{"compound": "KYHf2Se6", "space_group": "Amm2", "method": "DFT-PBEsol", "average volume per atom [A^3/atom]": 28}